First-principles data

Compound & Case & Method & Remark & Initial-state Zn 1s core-level shift (CLS) from the mean Zn binding energy in the defect-free film [eV] & Initial-state Zn 1s core-level binding energy shift relative to the same atom in the defect-free structure [eV] \\
\hline
amorphous Ga-Zn-O with Ga:Zn = 1:2 & Zn atom (with a share of the trapped electrons; neighbours O at 1.96, 1.99 and 2.07 Å; nearest metal Ga at 2.55 Å; 1.65 Å from the defect) at an O vacancy (charge 0; the missing O was bonded to 1 Ga and 3 Zn; nearest metals Ga at 1.4 Å, Zn at 1.6 Å, Zn at 2.2 Å, Zn at 2.3 Å and Zn at 3.2 Å) & DFT-r2SCAN & not checked against measurements; a learned potential made the glass; with the core hole its sign may differ & 0.14 & 0.57 \\
amorphous Ga-Zn-O with Ga:Zn = 1:5 & Zn atom (bonded to 5 O; 3.58 Å from the defect) at an O vacancy (charge 0; the missing O was bonded to 4 Zn; nearest metals Zn at 1.6 Å, Zn at 1.7 Å, Zn at 1.9 Å, Zn at 2.4 Å and Zn at 3.1 Å) & DFT-r2SCAN & not checked against measurements; a learned potential made the glass; with the core hole its sign may differ & -0.15 & -0.32 \\
amorphous In-Zn oxide (In:Zn = 1:3) & Zn atom (bonded to 3 O; to 4 O without the defect; 1.48 Å from the defect) at an O vacancy with one H 3.9 Å away (charge -1; as H on metal; the missing O was bonded to 1 In and 3 Zn; the metals nearest to the vacant site are Zn at 1.5 Å, Zn at 1.7 Å, Zn at 1.8 Å, Zn at 2.6 Å and Zn at 2.9 Å) & DFT-r2SCAN & not checked against measurements; a learned potential made the glass; metals trap two of the electrons, and in HSE06 such forms are almost never as stable as charge +1; without the cell's charged background, about 0.2 eV higher per unit of positive charge; with the core hole its sign may differ & 0.74 & 0.65 \\
amorphous In-Zn-O with In:Zn = 1:5 & Zn atom (bonded to 4 O; 3.87 Å from the defect) (the lower in shift of 2 such) at interstitial H (charge +1; as a hydroxyl; nearest metals Zn at 2.4 Å, Zn at 2.4 Å, Zn at 2.6 Å, Zn at 2.6 Å and In at 2.7 Å) & DFT-r2SCAN & not checked against measurements; a learned potential made the glass; without the cell's charged background, about 0.2 eV higher per unit of positive charge; with the core hole its sign may differ & -0.29 & 0.04 \\
amorphous In-Ga-Zn oxide (In:Ga:Zn = 1:3:6) & Zn atom (bonded to 4 O and 1 H; to 4 O without the defect; 1.87 Å from the defect) at an O vacancy holding one H (charge -1; as H on metal; the missing O was bonded to 2 Ga and 1 Zn; nearest metals Ga at 1.7 Å, Zn at 1.9 Å, Ga at 2.5 Å, Zn at 3.2 Å and Ga at 3.3 Å) & DFT-r2SCAN & not checked against measurements; a learned potential made the glass; it may ionize in a larger cell; metals trap two of the electrons, and in HSE06 such forms are almost never as stable as charge +1; without the cell's charged background, about 0.2 eV higher per unit of positive charge; with the core hole its sign may differ & -0.18 & -0.04 \\
amorphous In-Ga-Zn-O (In:Ga:Zn = 2:1:3) & Zn atom (bonded to 4 O; 3.64 Å from the defect) at an O vacancy (charge +2; the missing O was bonded to 2 In and 1 Zn; nearest metals Zn at 2.3 Å, In at 2.3 Å, In at 2.8 Å, In at 3.1 Å and In at 3.2 Å) & DFT-r2SCAN & not checked against measurements; a learned potential made the glass; without the cell's charged background, about 0.2 eV higher per unit of positive charge; with the core hole its sign may differ & 0.24 & -0.01 \\
amorphous In-Zn oxide (In:Zn = 1:2) & Zn atom (bonded to 4 O; 2.95 Å from the defect) at interstitial H (charge -1; as H on metal; nearest metals Zn at 1.8 Å, In at 2.0 Å, In at 2.1 Å, Zn at 2.9 Å and Zn at 2.9 Å) & DFT-r2SCAN & not checked against measurements; a learned potential made the glass; usually not the lowest form at this charge; includes a lasting rearrangement of the glass; without the cell's charged background, about 0.2 eV higher per unit of positive charge; with the core hole its sign may differ & -0.10 & 0.08 \\
amorphous Ga-Zn-O with Ga:Zn = 2:1 & Zn atom (with a share of the trapped electrons; neighbours O at 1.98, 2.02 and 2.09 Å; nearest metal Ga at 2.37 Å; 3.27 Å from the defect) at interstitial H (charge -1; as a hydroxyl; nearest metals Ga at 2.4 Å, Ga at 2.4 Å, Ga at 2.6 Å, Ga at 2.9 Å and Ga at 3.0 Å) & DFT-r2SCAN & not checked against measurements; a learned potential made the glass; metals trap two of the electrons; includes a lasting rearrangement of the glass; without the cell's charged background, about 0.2 eV higher per unit of positive charge; with the core hole its sign may differ & 0.43 & 0.07 \\